DFT results

tetragonal Br₄CuIn [I-4] by PBEsol -> volume 30.7 Å³/atom
orthorhombic Al₄Ga₂La [Cmmm] by r2SCAN -> density of states within about 0.2 eV of the Fermi level 0.496 states/eV per atom